{"formula": "rhombohedral Al4Zr2C5", "sg": "R-3m, no. 166", "xc": "LDA", "density of states within about 0.4 eV of the Fermi level [states/eV per atom]": 0.169}